{"compound": "pyrochlore In2Ge2O7", "system": "neutral native oxygen interstitial (O_i), 44-atom cell, chemical potentials of the pure elements", "method": "PBE", "ΔEf [eV]": 2.06}